Within HSE06 hybrid DFT, an O_3≡Si• defect near the SiO2/Si(001) interface (model 2) (2.6 Å into the amorphous SiO2 from interface 1, total charge 0, reaction: Si• + H2 → Si-H + H) (remark: one path at one site in one model; the reactants have a lower arrangement; this method missed its lab check) is found to have a forward reaction barrier of 0.41 eV. Within r²SCAN+rVV10, the band of the rock of NH2 bonded to Mo (one mode per cell) at the reacting site after the step O-MoCl4* + NH3 → O-MoCl3(NH2)* + HCl (earlier: MoCl5 binds at O-H and loses Cl as HCl) on hydroxylated (101) face of α-cristobalite SiO2 with 4.9 OH nm⁻² present as single silanols (1.6 nm² cell) (remark: not checked against measurements; the product may have lower forms) is found to have an IR intensity per cell from the dynamic dipole normal to the surface of 0.8 km/mol. The reaction [C5H7O2]* + HfCp(OMe)3 → OMe* + [C5H7O2]Hf(C5H5)(OMe)2* (HfCp(OMe)3 = (cyclopentadienyl)trimethoxohafnium) at a full inhibitor layer of acetylacetone (enol) (bound by Hacac → C5H7O2* + ½ H2; 2.7 per nm²) on bare W(110) (1.48 nm² cell, gas at 10 Pa) was studied in transition-state theory on optB88-vdW//r²SCAN+rVV10 (remark: not checked against measurements; with estimated vibrations), where its common logarithm of the forward reaction rate coefficient (per second, from the adsorbed state) at 250 °C equals -14.3. Co migration by the vacancy mechanism in TaSi2 (space group P6222) (on Ta's site, paired with a vacancy of Ta) was studied in PBEsol on r²SCAN geometries (remark: the same calculation in r2SCAN missed its lab check; an upper bound; a lower path may be missing), where its activation energy of diffusion at a fixed vacancy concentration equals 5.11 eV. Interstitial Ag in Ta4N5 (space group I4/m) was studied in r2SCAN meta-GGA, where its partial charge on silver from Bader analysis equals 0.50 e, its local magnetic moment on Ag equals 0.0 μ_B, its relaxation volume equals 10.3 Å³ and its shortest Ag-N interatomic distance equals 2.29 Å. Within CCSD(T)//ωB97X-D3(BJ), the gas-phase ion-pair formation e⁻ + GaMe3(OH2) → GaMe2(OH2)⁺ + CH3⁻ + e⁻ (remark: not checked against measurements) is found to have an E_th (thermochemical, 0 K) of 8.38 eV. Within ωB97X-D3(BJ), gaseous SiF2I2⁻ (doublet, anion of: difluorodiiodosilane) is found to have a Si–F distance (center to ligand) of 1.620 Å, a Si–I distance (center to ligand) of 2.659 Å, a F–Si–F angle of 103 degrees, a F–Si–I interatomic angle of 98 degrees and an I–Si–I angle of 154 degrees. the gas-phase reaction SiMe2(OMe)2 + NH3 → SiMe(NH2)(OMe)2 + CH4 was studied in transition-state theory on PBE0-D3(BJ) (remark: not checked against measurements; the barrier from the reactants' complex may be much higher), where its log10 of the rate per molecule in s⁻¹ at a co-reactant partial pressure of 100 Pa and 200 °C equals -19.2, its log10 of the rate per molecule in s⁻¹ at a co-reactant partial pressure of 100 Pa and 300 °C equals -15.4 and its log10 of the rate per molecule in s⁻¹ at a co-reactant partial pressure of 100 Pa and 400 °C equals -12.8.